monoclinic ScInAl2N4 (C2/m) by GGA-PBEsol -> lowest q = 0 optical phonon frequency ν_opt (minus sign if imaginary) 163.8 1/cm, average high-frequency dielectric constant 7.522, mean phonon thermal conductivity κph at a temperature of 300 K 12.21 W/(m·K), mean κ_lat of the monoisotopic crystal at T = 300 K 12.22 W/(m·K), mean long-wavelength refractive index 2.743
monoclinic ordered In0.5Ga0.5Se (C2/c) by MACE-MPA-0 (machine-learned potential) -> lowest q = 0 optical phonon frequency ν_opt (minus sign if imaginary) 33.08 1/cm